Computed values

Ag3Y6Al2In (Immm) by PET-OMat-S (machine-learned potential) => shear modulus (Hill average) 27.97 GPa, Young's modulus (Hill average) 72.84 GPa, Poisson's ratio (Hill average) 0.302, longitudinal speed of sound in a polycrystal 4.149 km/s, transverse speed of sound in a polycrystal 2.209 km/s, elastic Debye temperature 252.1 K
Hf4C3N (P4/mmm) by vdW-DF-cx (remark: doubtful: it includes the strain energy of another functional's geometry) => formation energy -1.35 eV/atom
Zr4AlAsN2 (P-6m2) by PET-MAD-S 1.6 (machine-learned potential) => volume 16.2 Å³/atom
LaCu2SnGe (I4mm) by DFT (LDA) => volume 18.9 Å³/atom